formula	space group	system	method	average volume per atom [Å^3/atom]
In5Ga3P4As4	Cm	+0.5% (010) biaxial strain	r²SCAN	25.0
rhenium aluminum gallium silicide (Re2AlGaSi2)	Pmma	-	HSE	13.4
tantalum phosphide	I41md	-	HSE	15.5
Ir2Rh3Ag	P3m1	-	PET-OMat-S (machine-learned potential)	14.8
PoSe3	Im-3m	-	r²SCAN	25.9
hafnium tin vanadium selenide (Hf2SnV2Se10)	P-3m1	-	rVV10	24.2
AuInGeSe4	I-4	-	GAM	29.1
RbIn2TiCl6	R3	-	GGA-PBEsol	30.4